Simulation summary

clean (111) surface of rhodium, C atom (in C5H4; bonded to 2 C, and to 3 Rh of the surface) of the adsorbed product of the step C5H5* → C5H4* + H* (earlier: Cp is adsorbed alone), coverage 1.01 per nm² by r²SCAN+rVV10 (remark: the product may have lower forms) -> carbon–carbon bond length 1.47 angstrom, shortest C–Rh bond length to the surface 2.03 angstrom, longest adsorbate–surface C–Rh bond 2.37 angstrom, height above the topmost non-hydrogen atom of the adsorbate-free surface 1.7 angstrom
HfO2 in Pca21, C on O's site next to C on O's site, charge +1, at a 4-fold site of O, C1 symmetry by RPBE at r²SCAN's lattice -> d(C–C) at the defect 1.323 angstrom